DFT results

We ran HSE06 on CsLiZnF6 (cesium lithium zinc fluoride) in P312, trigonal and found that its volume is 17.0 Å³ per atom.
When Zr3C2 (zirconium carbide) in R-3m, rhombohedral is calculated with r2SCAN, the volume is 15.7 Å³ per atom.
When Ge2SiN4 in Imma, orthorhombic (-2.25% (001) biaxial strain) is calculated with PET-OMAD-S (machine-learned potential), the volume is 9.1 Å³ per atom.
When V3WSi2 (vanadium tungsten silicide) in Fmm2, orthorhombic is calculated with TM, the volume is 13.4 Å³ per atom.
When In3P2Sb in Cm is calculated with r2SCAN, the volume is 28.7 Å³ per atom.
When Ca2ScN3 in Immm is calculated with MACE-MPA-0 (machine-learned potential), the volume is 14.0 Å³ per atom.
We ran PBEsol on HfNbC2 (hafnium niobium carbide) in R-3m, rhombohedral and found that its volume is 11.6 Å³ per atom.
When intermetallic MgZrZn in P4/nmm, tetragonal is calculated with HSE12s, the volume is 20.0 Å³ per atom.
When ordered Hg0.25Cd0.75O in Pmmm, orthorhombic (uniaxial strain ∥ [010]: +3%) is calculated with optB88-vdW, the volume is 14.0 Å³ per atom.
We ran r2SCAN on intermetallic TiCu3Al4 in P4/mmm, tetragonal and found that its volume is 13.8 Å³ per atom.
When In2TeS4 in C2/m, monoclinic (-1.5% (001) biaxial strain) is calculated with MACE-MPA-0+D3(BJ) (machine-learned potential), the volume is 25.3 Å³ per atom.
When LaNiAl4Ge2 (lanthanum nickel aluminum germanide) in R-3m, rhombohedral (-1% (0001) biaxial strain) is calculated with HISS+SOC, the volume is 19.0 Å³ per atom.
When intermetallic Mg5InZn in P4/mmm, tetragonal is calculated with SevenNet-0 (machine-learned potential), the volume is 22.9 Å³ per atom.
When Rb3Bi3Te2SSe3 in Cm, monoclinic is calculated with r2SCAN, the volume is 34.0 Å³ per atom.
When RbKNaP (rubidium potassium sodium phosphide) in F-43m, cubic is calculated with r2SCAN, the volume is 28.2 Å³ per atom.
We ran PET-MAD-S 1.6 (machine-learned potential) on CsNa2BN2 in I4/mmm, tetragonal and found that its volume is 16.5 Å³ per atom.